vdW-DF-C09 run on WSSe [P3m1] (remark: doubtful: it includes the strain energy of another functional's geometry) finished: relative energy vs. P6̄m2 ordering = -1.433 meV atom⁻¹